Simulation summary

Ta5WRu4 (P4/mmm), (101) surface, 9.4 Å film; mBEEF; mean density of states in a window of roughly ±0.2 eV centred on EF 0.720 states/eV per atom
Ti2NbSb, thin (110)-oriented layer, thickness t ≈ 10 Å (ordered-cell indices); DFT-PBEsol; mean density of states in a window of roughly ±0.2 eV centred on EF 0.968 states/eV per atom
Ti6Bi2P, thin (10-10)-oriented layer, thickness: approx. 12 Å, indexing: ordered cell, substitution: Sc for outermost Ti; hybrid DFT (HSE06); mean density of states in a window of roughly ±0.2 eV centred on EF 0.386 states/eV per atom; spin polarisation of the electronic states near the Fermi level 15.17 %; max. atomic spin moment ms 0.674 μ_B
TiNbAu (P4/nmm); DFT (r2SCAN); mean density of states in a window of roughly ±0.2 eV centred on EF 0.876 states/eV per atom
Y6MnSn2 (No. 189); hybrid DFT (HSE06); mean density of states in a window of roughly ±0.2 eV centred on EF 0.454 states/eV per atom; spin polarisation of the electronic states near the Fermi level -66.74 %; max. atomic spin moment ms 4.403 μ_B
NaO3 (Imm2), (010) surface, 13.5 Å film; vdW-DF; mean density of states in a window of roughly ±0.2 eV centred on EF 0.361 states/eV per atom
(110)-oriented TiRu5Si4 surface (No. 123), slab thickness = 8.3 Å; DFT-PBEsol; mean density of states in a window of roughly ±0.2 eV centred on EF 0.469 states/eV per atom
(110)-oriented Hf3Ru2Pd surface (No. 123), slab thickness = 9.0 Å; DFT-PBEsol; mean density of states in a window of roughly ±0.2 eV centred on EF 0.712 states/eV per atom
(001)-oriented trinickel phosphide surface (No. 63), slab thickness = 16.4 Å; DFT (LDA); mean density of states in a window of roughly ±0.2 eV centred on EF 0.560 states/eV per atom
(110)-oriented Heusler ScNi2Ga surface, slab thickness = 10.5 Å; DFT-PBEsol; mean density of states in a window of roughly ±0.2 eV centred on EF 0.680 states/eV per atom
BaAuSn3 (I4mm); DFT (LDA); mean density of states in a window of roughly ±0.2 eV centred on EF 0.293 states/eV per atom
WMo, (111) film, about 7 Å thick, with Nb for the outermost W; DFT (r2SCAN); mean density of states in a window of roughly ±0.2 eV centred on EF 0.656 states/eV per atom
(0001)-oriented Rh2In3 surface (No. 164), slab thickness = 21.9 Å; r2SCAN+SOC; mean density of states in a window of roughly ±0.2 eV centred on EF 0.516 states/eV per atom
Ca3RhGa3Ge2 (No. 189); DFT (r2SCAN); mean density of states in a window of roughly ±0.2 eV centred on EF 0.562 states/eV per atom
(001)-oriented NbRuP surface (No. 62), slab thickness = 3.6 Å; hybrid DFT (HSE06); mean density of states in a window of roughly ±0.2 eV centred on EF 0.610 states/eV per atom
(100)-oriented YBiSe surface (No. 129), slab thickness = 6.3 Å; AM05 (remark: doubtful); mean density of states in a window of roughly ±0.2 eV centred on EF 0.762 states/eV per atom
(100)-oriented Ti2VSi2 surface (No. 127), slab thickness = 6.4 Å; DFT-PBEsol; mean density of states in a window of roughly ±0.2 eV centred on EF 0.924 states/eV per atom; spin polarisation of the electronic states near the Fermi level -4.58 %; max. atomic spin moment ms 1.071 μ_B
Ag2CrO2 (No. 164); r2SCAN+SOC; mean density of states in a window of roughly ±0.2 eV centred on EF 0.351 states/eV per atom; max. atomic spin moment ms 2.731 μ_B; maximum absolute m_orb over all atomic sites 0.028 μ_B
(001)-oriented Ti3CuAl2 surface (No. 10), slab thickness = 20.5 Å; hybrid DFT (HSE06); mean density of states in a window of roughly ±0.2 eV centred on EF 0.775 states/eV per atom
BaCaSb (No. 129); r2SCAN+D3(BJ)+SOC; mean density of states in a window of roughly ±0.2 eV centred on EF 1.491 states/eV per atom
(11-20)-oriented SrNiCu2 surface (No. 160), slab thickness = 10.3 Å; MS1; mean density of states in a window of roughly ±0.2 eV centred on EF 0.513 states/eV per atom
(001)-oriented CaPdIn2 surface (No. 63), slab thickness = 15.5 Å; DFT (r2SCAN); mean density of states in a window of roughly ±0.2 eV centred on EF 0.518 states/eV per atom
NbW2Mo (Fm-3m), (110) surface, 4.5 Å film; DFT (r2SCAN); mean density of states in a window of roughly ±0.2 eV centred on EF 0.943 states/eV per atom
Sr2Ag2In (No. 15); hybrid DFT (HSE06); mean density of states in a window of roughly ±0.2 eV centred on EF 0.536 states/eV per atom
Sr2Pt2Al3 (C2/m); SOGGA; mean density of states in a window of roughly ±0.2 eV centred on EF 0.419 states/eV per atom
(0001)-oriented NbNi3 surface (No. 194), slab thickness = 6.4 Å; TASK; mean density of states in a window of roughly ±0.2 eV centred on EF 0.705 states/eV per atom
(100)-oriented BaCoSi2 surface (No. 59), slab thickness = 3.9 Å; vdW-DF3-opt1; mean density of states in a window of roughly ±0.2 eV centred on EF 0.829 states/eV per atom
PrCd2 (P6/mmm); DFT (LDA); mean density of states in a window of roughly ±0.2 eV centred on EF 1.808 states/eV per atom; average vF 1.238 10⁵ m/s; spin polarisation of the electronic states near the Fermi level 77.89 %; max. atomic spin moment ms 2.831 μ_B
(110)-oriented Ag8In3 surface (No. 12), slab thickness = 7.4 Å; hybrid DFT (HSE06) (remark: doubtful); mean density of states in a window of roughly ±0.2 eV centred on EF 0.346 states/eV per atom
(10-10)-oriented CoNiAs surface (No. 189), slab thickness = 5.2 Å; DFT (r2SCAN); mean density of states in a window of roughly ±0.2 eV centred on EF 0.932 states/eV per atom
Cr2WMoN4 (P-6m2), (11-20) surface, 4.2 Å film; DFT (r2SCAN); mean density of states in a window of roughly ±0.2 eV centred on EF 0.533 states/eV per atom
(010)-oriented TiTaMo4 surface (No. 65), slab thickness = 19.1 Å; r2SCAN+SOC; mean density of states in a window of roughly ±0.2 eV centred on EF 0.994 states/eV per atom